Calculated properties

Crystal & Space group & Method & Result \\
\hline
t-CPPD (Ca$_{2}$P$_{2}$O$_{7}$·2H$_{2}$O) & - & DFT-r2SCAN & elastic tensor component C$_{24}$ 8.1 GPa; elastic tensor component C$_{25}$ -2.3 GPa; elastic tensor component C$_{26}$ 11.3 GPa; elastic tensor component C$_{34}$ -7.6 GPa; elastic tensor component C$_{35}$ 5.1 GPa; elastic tensor component C$_{36}$ 1.7 GPa \\
cubic CaYPt$_{4}$ & F$\bar{4}$3m & DFT-r2SCAN & elastic tensor component C$_{11}$ 231 GPa; elastic tensor component C$_{12}$ 131 GPa; elastic tensor component C$_{44}$ 83.0 GPa \\
monoclinic Y$_{6}$Si$_{2}$SeS$_{3}$ & C2/m & DFT-r2SCAN & elastic tensor component C$_{46}$ -10.0 GPa \\
Mn4Se3S2 & C2/m & DFT-r2SCAN & elastic tensor component C$_{46}$ 1.5 GPa \\
monoclinic Y$_{2}$RuSi$_{2}$ & C2/m & DFT-r2SCAN & elastic tensor component C$_{44}$ 73.0 GPa; elastic tensor component C$_{55}$ 55.1 GPa; elastic tensor component C$_{66}$ 85.8 GPa; elastic tensor component C$_{15}$ -14.4 GPa; elastic tensor component C$_{25}$ -3.6 GPa; elastic tensor component C$_{35}$ 8.4 GPa \\
CaMgCu2 & R-3m & DFT-r2SCAN & elastic tensor component C$_{11}$ 91.2 GPa; elastic tensor component C$_{12}$ 55.6 GPa; elastic tensor component C$_{13}$ 21.6 GPa; elastic tensor component C$_{33}$ 51.8 GPa; elastic tensor component C$_{44}$ 17.5 GPa; elastic tensor component C$_{14}$ 0.4 GPa \\
monoclinic C$_{5}$H$_{11}$CuNO$_{7}$S & P2$_{1}$ & r2SCAN+rVV10 & elastic tensor component C$_{11}$ 46.0 GPa; elastic tensor component C$_{12}$ 11.6 GPa; elastic tensor component C$_{13}$ 16.6 GPa; elastic tensor component C$_{22}$ 30.0 GPa; elastic tensor component C$_{23}$ 18.9 GPa; elastic tensor component C$_{33}$ 40.9 GPa \\
triclinic Hf$_{2}$ON$_{2}$ & P1 & DFT-r2SCAN & elastic tensor component C$_{45}$ 6.5 GPa; elastic tensor component C$_{46}$ -0.4 GPa; elastic tensor component C$_{56}$ -0.7 GPa \\
orthorhombic HfMn$_{6}$Ga$_{6}$ & Imm2 & DFT-r2SCAN & elastic tensor component C$_{11}$ 245 GPa; elastic tensor component C$_{12}$ 45.4 GPa; elastic tensor component C$_{13}$ 41.8 GPa; elastic tensor component C$_{22}$ 181 GPa; elastic tensor component C$_{23}$ 42.8 GPa; elastic tensor component C$_{33}$ 162 GPa \\
La2Pd2Sn & Immm & DFT-r2SCAN & elastic tensor component C$_{11}$ 131 GPa; elastic tensor component C$_{12}$ 68.5 GPa; elastic tensor component C$_{13}$ 62.5 GPa; elastic tensor component C$_{22}$ 111 GPa; elastic tensor component C$_{23}$ 57.4 GPa; elastic tensor component C$_{33}$ 118 GPa \\
tetragonal Co$_{2}$Ni$_{9}$Zn & P4/mmm & DFT-r2SCAN & elastic tensor component C$_{11}$ 279 GPa; elastic tensor component C$_{12}$ 185 GPa; elastic tensor component C$_{13}$ 164 GPa; elastic tensor component C$_{33}$ 287 GPa; elastic tensor component C$_{44}$ 136 GPa; elastic tensor component C$_{66}$ 152 GPa \\
La8RhGa2 & C2/m & DFT-r2SCAN & elastic tensor component C$_{11}$ 40.9 GPa; elastic tensor component C$_{12}$ 36.7 GPa; elastic tensor component C$_{13}$ 25.5 GPa; elastic tensor component C$_{22}$ 63.6 GPa; elastic tensor component C$_{23}$ 39.6 GPa; elastic tensor component C$_{33}$ 54.9 GPa \\